Calculated properties

[r2SCAN meta-GGA] Nb4FeP(100) surface in P4/mcc, No. 124, top layer a half-occupied layer of P, then Nb: shift of the outer P atoms toward the vacuum, relative to the slab midplane = -0.25 Å